Computed values

Within r2SCAN meta-GGA, Zn at the Σ5 (001) twist boundary in face-centred cubic Rh (Rh substitutional site, 1.1 Å off the boundary plane, 1 solute/0.72 nm²) (remark: this method missed its lab check) is found to have a segregation energy from substitutional solution in bulk rhodium (negative when the solute is bound) of -0.21 eV.